{"compound": "Sc8Bi3AsTe4", "space_group": "R-3m", "system": "Cl at the Te position (Cl_Te) (site 1 of 2), 1 in every 8 substituted", "method": "PBEsol", "substitution energy [eV]": -0.02}
{"compound": "Y4BiAs2Se", "space_group": "P2/m", "system": "Zr at the Y position (Zr_Y) (next to 3 As, 2 Bi and 1 Se), 1 in every 16 substituted", "method": "rev-vdW-DF2", "remark": "doubtful: it includes the strain energy of another functional's geometry", "substitution energy [eV]": 1.34}
{"compound": "FeRhCo2", "space_group": "I-4m2", "system": "Ni at the Rh position (Ni_Rh), 1 in every 8 substituted", "method": "SOGGA", "remark": "doubtful: it includes the strain energy of another functional's geometry", "substitution energy [eV]": -0.30}
{"compound": "GaAl2PSb2", "space_group": "P1", "system": "Ge at the Sb position (Ge_Sb) (site 2 of 4), 1 in every 8 substituted", "method": "PET-OMAD-S (machine-learned potential)", "substitution energy [eV]": 0.60}
{"compound": "Pd5In6", "space_group": "C2/m", "system": "Ag substituting for Pd (site 3 of 3), 1 in 15", "method": "PBEsol", "remark": "doubtful", "substitution energy [eV]": 1.03}
{"compound": "AgZnPO4", "space_group": "I-4", "system": "Sn at the P position (Sn_P), 1 in every 5 substituted", "method": "HSE06", "remark": "doubtful: it includes the strain energy of another functional's geometry", "substitution energy [eV]": 7.31}
{"compound": "Sc2CoSnO6", "space_group": "R3", "system": "P at the O position (P_O) (site 1 of 2), 1 in every 24 substituted", "method": "r2SCAN", "substitution energy [eV]": 6.66}
{"compound": "Ca2Pd2Cu", "space_group": "C2/m", "system": "Ni at the Pd position (Ni_Pd), 1 in every 12 substituted", "method": "r2SCAN", "substitution energy [eV]": 1.26}
{"compound": "RuAl6", "space_group": "Cmcm", "system": "Ag at the Al position (Ag_Al) (site 3 of 3), 1 in every 24 substituted", "method": "BEEF-vdW", "substitution energy [eV]": 0.47}
{"compound": "LaY2In3Te6", "space_group": "C2/m", "system": "Sb at the Te position (Sb_Te) (site 2 of 2), 1 in every 18 substituted", "method": "HSE06", "substitution energy [eV]": 1.48}
{"compound": "Sr2Pt3AuSi4", "space_group": "P-4m2", "system": "Li at the Au position (Li_Au), 1 in every 4 substituted", "method": "r2SCAN", "substitution energy [eV]": -0.09}
{"compound": "MnFe3N4", "space_group": "I-42m", "system": "Cr substituting for Mn, 1 in 4", "method": "PET-OMat-S (machine-learned potential)", "substitution energy [eV]": -0.14}